First-principles data

With r²SCAN, we obtain for the tetragonal Ba2CuOsO6(101) surface (I4/m, No. 87) a work function Φ of 3.47 eV.
Calculations on Sr4V4O11 (C2/m) with HSE06 yield a net magnetization of 0.00 μB per atom.
Calculations on tetragonal AgCuAl2S4 (I-42m, No. 121) with HSE06 yield a calculated min. direct gap of 2.60 eV, a density of 3.68 g/cm3 and an energy relative to competing phases of 38 meV per atom.
Calculations on tetragonal LaTiGe (P4/nmm, No. 129) with PBEsol yield a cell volume per atom of 22.3 A^3/atom.
With r²SCAN, we obtain for the tetragonal Y6Ir5(001) surface (I4/mmm, No. 139) a work function Φ of 3.74 eV.
Calculations on trigonal Bi4GeTe7 (P-3m1, No. 164) with r2SCAN+rVV10 yield a B0 of 32 GPa.
Calculations on rhombohedral CoMnN2 (R-3m, No. 166) with r²SCAN (remark: the magnetic order is undecided) yield a highest magnetic moment on any atom of 3.09 μB, a μ_0M_s of 0.00 T and a magnitude of the spin polarisation of the Fermi-level density of states of 0.00 %.
Calculations on orthorhombic Sr3SnS4 (Pmmm, No. 47) with r²SCAN yield a cell volume per atom of 27.0 A^3/atom.
With r2SCAN+rVV10, we obtain for LaNiAs2 (I-4m2) a calculated Eg of 0.00 eV.
With r²SCAN, we obtain for orthorhombic LiSi3P3 (Pbam, No. 55) a cell volume per atom of 21.1 A^3/atom.
With r²SCAN, we obtain for orthorhombic Ni2SnP (Pnma, No. 62) a cell volume per atom of 14.5 A^3/atom.
Calculations on hexagonal Sc2InN (P6_3/mmc, No. 194) with the RPA on the bulk modulus (on r2SCAN's orbitals) yield a bulk modulus in the random-phase approximation of 112 GPa.
With r²SCAN, we obtain for Fe5Ge (P-3m1) a density of 8.14 g/cm3, an energy relative to competing phases of 7 meV per atom, a cohesive energy of the solid of 4.59 eV/atom and a DOS(EF) of 0.59 per eV per atom.
Calculations on monoclinic FeNiAs (Pm, No. 6) with r2SCAN+DMFT at 600 K with a fixed double counting yield a smaller of the magnetic-ion shares of the valence and conduction band edge states in DMFT, taken as 0 when no gap exists or a wide band sets it of 0.00 % and a DMFT average long-lived local moment per Fe atom of 1.74 μB.
Calculations on the tetragonal AgFe2InTe4(102) surface (I-42m, No. 121) with r2SCAN+rVV10 yield a surface energy per unit area of 0.43 J m⁻².
With r²SCAN, we obtain for LaCu4Al (Cmmm) a formation enthalpy of -0.28 eV/atom.
With r²SCAN, we obtain for monoclinic Sr3RuO6 (P2_1/c, No. 14) a density of 5.25 g/cm3, an energy relative to competing phases of 26 meV per atom and a cohesive energy of the solid of 5.19 eV/atom.
With HSE06, we obtain for orthorhombic BaCaSi (Pnma, No. 62) a calculated Eg of 0.64 eV.
With r²SCAN, we obtain for orthorhombic TaMoO4 (Cmmm, No. 65) an elastic shear modulus of 81 GPa and a modulus of elasticity of 219 GPa.
With r²SCAN, we obtain for Li2Mg3Cl8 (C2/m) a cell volume per atom of 21.2 A^3/atom.
Calculations on monoclinic YIn3N4 (Cm, No. 8) with r²SCAN yield a net magnetization of 0.00 μB per atom.
With PBEsol+DMFT at 600 K, we obtain for orthorhombic Ga2IrO6 (Pnnm, No. 58) a smaller of the magnetic-ion shares of the valence and conduction band edge states in DMFT, taken as 0 when no gap exists or a wide band sets it of 0.00 %.
With r²SCAN, we obtain for the (001) surface of HfVO4 (C2/m) an ionization potential (IP) of 5.62 eV.
With r²SCAN, we obtain for Zr3Se4 (Cmmm) a cell volume per atom of 22.4 A^3/atom.
With derived from diffusion Monte Carlo on cohesion (with LDA's fixed nodes) and from the RPA on formation and cohesion (on r2SCAN's orbitals), we obtain for triclinic Sr2Se3 (P-1, No. 2) a RPA underestimation of the cohesive energy of 0.22 eV/atom.
Calculations on the C15 HfCo2(100) surface with r²SCAN yield a surface energy per unit area of 2.59 J m⁻².
With HSE06, we obtain for monoclinic Nb3VO8 (Cm, No. 8) a calculated min. direct gap of 0.48 eV.
With r²SCAN, we obtain for the (10-14) surface of Tc4Co11Ge5 (R-3m) a surface energy per unit area of 1.99 J m⁻².
Calculations on the rhombohedral Sr4PbO6(11-20) surface (R-3c, No. 167) with r²SCAN yield a surface energy per unit area of 0.80 J m⁻².
With HSE06, we obtain for orthorhombic Ce2Cu2Hg (Cmmm, No. 65) (remark: the magnetic order is undecided) a highest magnetic moment on any atom of 1.02 μB, a μ_0M_s of 0.00 T and an energy of the lowest non-ferromagnetic order relative to the ferromagnetic state of -3 meV per magnetic atom.
With r²SCAN, we obtain for Heusler Fe2TiAl a cell volume per atom of 12.4 A^3/atom.
With r²SCAN, we obtain for monoclinic ScB3O6 (C2, No. 5) a formation enthalpy of -2.88 eV/atom.